DFT results

We ran PBEsol+SOC on Ag2Ti (space group Cmcm, #63) (remark: not the ground state) and found that its calculated electronic band gap is 0.00 eV.
We ran MS-B86bl on Mg2Zn3STe4 (space group R3m) (+1.5% biaxial strain in the (11-20) plane) and found that its calculated electronic band gap is 1.39 eV.
We ran HISS on ordered TlAuSe1.5S0.5 (space group Amm2, #38) (uniaxial strain ε = +1.2% along [010]) and found that its E_strain is 0.335 meV atom⁻¹ and its axial stress under uniaxial loading (tensile positive) is 0.332 GPa.
When Mo4Se5Te3 (space group P3m1) is calculated with r²SCAN+rVV10+SOC (remark: doubtful), the mh* (harmonic average over directions) is 1.282 m_e.
When FeMn2Ge (space group F-43m, #216) is calculated with rMGGAC (remark: doubtful), the magnetization M is 0.44 μ_B/atom.
When Al2InP2As (space group I-4m2, #119) (biaxially strained by -3% in the (110) plane) is calculated with PBEsol on HSE06 bands + spin-orbit coupling, the directionally averaged electron mobility at 300 K is 452.5 cm²/(V s), the directionally averaged electron mobility in the plane of the applied strain at T = 300 K is 392.1 cm²/(V s), the electron mobility perpendicular to the strained plane at 300 K is 573.2 cm²/(V s), the hole mobility at 300 K averaged over x, y and z is 404.8 cm²/(V s), the average μh in the strain plane at 300 K is 452.2 cm²/(V s) and the component of the hole mobility tensor normal to the strained plane at 300 K is 309.8 cm²/(V s).
We ran DFT-HSE06 on HgZn3S2Se2 (space group Pmm2) and found that its calculated lowest direct band-gap energy E_dir is 1.724 eV.
When Ge3Si2C (space group P3m1) (-0.5% biaxial strain in the (10-10) plane) is calculated with DFT-PBEsol, the atomic volume is 18.0 Å^3/atom.